a-InGaZnO4, O atom (bonded to 1 Ga and 2 Zn; to 2 Ga and 2 Zn without the defect; 3.08 Å from the defect) at an O vacancy holding one H (charge -1; as H on metal; the missing O was bonded to 1 Ga and 3 Zn; nearest metals Zn at 1.8 Å, Zn at 1.9 Å, Zn at 2.0 Å, Ga at 3.0 Å and In at 3.3 Å); HSE06 on r2SCAN geometries (remark: such values missed their lab check; a learned potential made the glass; it may ionize in a larger cell; metals trap two of the electrons, and in HSE06 such forms are almost never as stable as charge +1); nuclear quadrupole coupling constant C_Q of ¹⁷O 4.82 MHz